Computed values

Task: estimate the LDA result for As_{S} (next to 3 Hf) in ZrHfS4 (No. 164) (+1.5% (0001) epitaxial strain, dopant fraction 1/16) (remark: doubtful).
Answer: cell spin magnetic moment 0.002 Bohr magnetons and maximum site-projected spin moment 0.000 Bohr magnetons

Task: estimate the PBE result for a neutral O vacancy (5-fold site) in YNiO3 (Pnma) (40-atom cell) (remark: doubtful).
Answer: cell spin magnetic moment 8 Bohr magnetons

Q: What does PBEsol give for a neutral Sc vacancy (site 2 of 2) in YSc2In2N5 (Cm) (30-atom cell) (remark: doubtful: the moment doesn't fit the electron count, so bands are partly filled on this k-mesh)?
A: The cell spin magnetic moment is 1.596 Bohr magnetons and the maximum site-projected spin moment is 0.198 Bohr magnetons.

Task: estimate the r2SCAN result for a neutral Cl vacancy (4-fold site) in KSn2Cl5 (Fmmm) (32-atom cell) (remark: doubtful: the cell's symmetry or starting geometry may have kept it from a lower structure).
Answer: cell spin magnetic moment 1 Bohr magnetons and maximum site-projected spin moment 0.068 Bohr magnetons

Q: What does PBE give for Va_{Si}^{×} (site 7 of 15) in GeSi15 (No. 8) (periodic cell with 48 atoms) (remark: doubtful: the moment doesn't fit the electron count, so bands are partly filled on this k-mesh)?
A: The cell spin magnetic moment is 1 Bohr magnetons and the maximum site-projected spin moment is 0.651 Bohr magnetons.

Q: What does r2SCAN give for N_{O} in TiO2-II (No. 60) (substituted fraction x = 1/16)?
A: The cell spin magnetic moment is 1 Bohr magnetons and the maximum site-projected spin moment is 0.624 Bohr magnetons.

Task: estimate the mBJ result for N substituting for O (site 1 of 2) in GeSiO4 (C2221) (12.5% N).
Answer: cell spin magnetic moment 1 Bohr magnetons and maximum site-projected spin moment 0.612 Bohr magnetons

Task: estimate the revPBE result for Va_{As}^{×} in In3PAs2 (No. 119) (30-atom simulation cell, -1.5% equibiaxial strain parallel to (001)) (remark: doubtful: the moment doesn't fit the electron count, so bands are partly filled on this k-mesh).
Answer: cell spin magnetic moment 0.636 Bohr magnetons and maximum site-projected spin moment 0.071 Bohr magnetons

Task: estimate the PBE result for a neutral Mg vacancy (site 1 of 2) in Mg4ZnO5 (R-3m) (40-atom cell) (remark: doubtful: the moment doesn't fit the electron count, so bands are partly filled on this k-mesh).
Answer: cell spin magnetic moment 1.816 Bohr magnetons and maximum site-projected spin moment 0.215 Bohr magnetons

Task: estimate the LAK result for Va_{Na}^{×} in α-AlNaO2 (No. 166) (biaxial ε_∥ = +1.2%, (0001) plane in the ordered lattice's basis, cell size 28 atoms).
Answer: cell spin magnetic moment 1 Bohr magnetons and maximum site-projected spin moment 0.101 Bohr magnetons

Q: What does PBEsol give for B substituting for C (site 2 of 6) in HfSi5C6 (Pm) (1 in 12) (remark: doubtful)?
A: The cell spin magnetic moment is 0.285 Bohr magnetons and the maximum site-projected spin moment is 0.051 Bohr magnetons.

Task: estimate the LDA result for P_{O} (2-fold site) in TiPbO3 (No. 35) (-2.4% (110) epitaxial strain, dopant fraction 1/24).
Answer: cell spin magnetic moment 1 Bohr magnetons and maximum site-projected spin moment 0.477 Bohr magnetons

Task: estimate the r2SCAN result for Va_{Si}^{×} (site 2 of 5) in GeSi5 (No. 36) (periodic cell with 36 atoms) (remark: doubtful: the moment doesn't fit the electron count, so bands are partly filled on this k-mesh).
Answer: cell spin magnetic moment 1.558 Bohr magnetons and maximum site-projected spin moment 0.229 Bohr magnetons

Q: What does PBE give for F_{O} (next to 2 Al) in NbAlPb2O6 (No. 123) (with 16.7% fluorine) (remark: doubtful)?
A: The cell spin magnetic moment is 0.004 Bohr magnetons and the maximum site-projected spin moment is 0.002 Bohr magnetons.

Q: What does LDA give for Va_{Si}^{×} (site 2 of 3) in a sheet of Si3H (periodic cell with 32 atoms) (remark: doubtful)?
A: The cell spin magnetic moment is 0.137 Bohr magnetons and the maximum site-projected spin moment is 0.008 Bohr magnetons.

Task: estimate the AM05 result for Va_{H}^{×} in α-NaH2N (No. 70) (periodic cell with 32 atoms).
Answer: cell spin magnetic moment 1 Bohr magnetons and maximum site-projected spin moment 0.231 Bohr magnetons

Task: estimate the r2SCAN result for Va_{Al}^{×} in AlGaIn2Sb4 (No. 1) (periodic cell with 32 atoms) (remark: doubtful: the moment doesn't fit the electron count, so bands are partly filled on this k-mesh).
Answer: cell spin magnetic moment 0.831 Bohr magnetons and maximum site-projected spin moment 0.153 Bohr magnetons

Task: estimate the r2SCAN result for I substituting for Te in K2Te (Fm-3m) (1 in 8) (remark: doubtful: the moment doesn't fit the electron count, so bands are partly filled on this k-mesh).
Answer: cell spin magnetic moment 0.749 Bohr magnetons and maximum site-projected spin moment 0.007 Bohr magnetons

Q: What does HSE06+D3(BJ) give for In_{Cd} (site 1 of 5) in Cd5S3Se2 (No. 160) (with 6.67% indium) (remark: doubtful)?
A: The cell spin magnetic moment is 0.000 Bohr magnetons and the maximum site-projected spin moment is 0.000 Bohr magnetons.

Task: estimate the LDA result for N_{O} (site 2 of 3) in GeSi2O6 (No. 5) (with 16.7% nitrogen).
Answer: cell spin magnetic moment 1 Bohr magnetons and maximum site-projected spin moment 0.825 Bohr magnetons

Task: estimate the SCAN result for Ga_{Si} in CdNa2SiO4 (No. 20) (substituted fraction x = 1/4).
Answer: cell spin magnetic moment 1 Bohr magnetons and maximum site-projected spin moment 0.156 Bohr magnetons

Q: What does mBJ give for C substituting for N (site 1 of 4) in alpha-Si3N4 (P31c) (1 in 16)?
A: The cell spin magnetic moment is 1 Bohr magnetons and the maximum site-projected spin moment is 0.410 Bohr magnetons.

Q: What does PBEsol give for Ga_{Zn} in zinc-blende ZnSe (substituted fraction x = 1/16) (remark: doubtful)?
A: The cell spin magnetic moment is 0.923 Bohr magnetons.

Task: estimate the PBE+D3(BJ) result for Sn_{Ga} (site 2 of 6) in Ga6In2TeSe7 (No. 156) (with 5.56% tin) (remark: doubtful).
Answer: cell spin magnetic moment 0.245 Bohr magnetons and maximum site-projected spin moment 0.033 Bohr magnetons

Q: What does r2SCAN give for Fe_{Ag} in fcc Ag (with 12.5% iron)?
A: The cell spin magnetic moment is 3.222 Bohr magnetons and the maximum site-projected spin moment is 3.200 Bohr magnetons.

Q: What does PBE give for Ga_{Si} (site 2 of 2) in Ge3Si3N8 (No. 5) (substituted fraction x = 1/6)?
A: The cell spin magnetic moment is 1 Bohr magnetons and the maximum site-projected spin moment is 0.072 Bohr magnetons.

Q: What does PBE give for Va_{Ba}^{×} in AlLaBaO4 (No. 107) (periodic cell with 35 atoms)?
A: The cell spin magnetic moment is 1.996 Bohr magnetons and the maximum site-projected spin moment is 0.217 Bohr magnetons.

Q: What does r2SCAN give for Cl_{Se} (next to 3 Cd and 1 Mn) in MnCdSe2 (No. 8) (substituted fraction x = 1/16) (remark: doubtful)?
A: The cell spin magnetic moment is 0.171 Bohr magnetons and the maximum site-projected spin moment is 4.310 Bohr magnetons.

Task: estimate the r2SCAN result for N_{O} (next to 2 Ta) in NbTaO5 (No. 6) (substituted fraction x = 1/20).
Answer: cell spin magnetic moment 1 Bohr magnetons and maximum site-projected spin moment 0.628 Bohr magnetons

Task: estimate the rSCAN result for Fe substituting for Zn (site 3 of 5) in MgZn5O6 (Cm) (20% Fe) (remark: doubtful: the moment doesn't fit the electron count, so bands are partly filled on this k-mesh).
Answer: cell spin magnetic moment 4.15 Bohr magnetons and maximum site-projected spin moment 3.624 Bohr magnetons

Task: estimate the r2SCAN result for Va_{Ti}^{×} in TiSrO3 (No. 123) (30-atom simulation cell, +1.5% equibiaxial strain parallel to (001)).
Answer: cell spin magnetic moment 4 Bohr magnetons and maximum site-projected spin moment 0.443 Bohr magnetons

Q: What does PW91 give for Va_{K}^{×} (10-fold site) in ZnK4As2 (No. 166) (periodic cell with 28 atoms) (remark: doubtful)?
A: The cell spin magnetic moment is 1 Bohr magnetons.